tetragonal barium copper fluoride BaCuF4 (I4/mcm, #140); DFT (r2SCAN); formation enthalpy: -3.0 eV per atom
orthorhombic intermetallic Co2RhPt3 (Cmmm, #65); DFT (r2SCAN); formation enthalpy: -0.1 eV per atom
V8C2N (C2/m); DFT (r2SCAN); formation enthalpy: -0.6 eV per atom
NaInTa(PO4)3 (R3c); DFT (r2SCAN); formation enthalpy: -2.5 eV per atom
La5CuIn4 (P4/mmm); DFT (r2SCAN); formation enthalpy: -0.5 eV per atom
orthorhombic intermetallic BaRhIn3Sn (Pmma, #51); DFT (r2SCAN); formation enthalpy: -0.5 eV per atom
cubic lithium barium chloride LiBaCl3 (Pm-3m, #221); DFT (r2SCAN); formation enthalpy: -2.5 eV per atom
tetragonal indium antimonide InSb3 (P4/nmm, #129); r2SCAN+rVV10; formation enthalpy: 0.0 eV per atom
C5H6N2O4 (C2/c); r2SCAN+rVV10; formation enthalpy: -0.1 eV per atom
Bi6CdO4(PO4)4 (P-1); DFT (r2SCAN); formation enthalpy: -1.9 eV per atom
CaPd2Al2 (I4/mmm); DFT (r2SCAN); formation enthalpy: -0.8 eV per atom
cubic barium copper silicide BaCuSi (P2_13, #198); DFT (r2SCAN); formation enthalpy: -0.4 eV per atom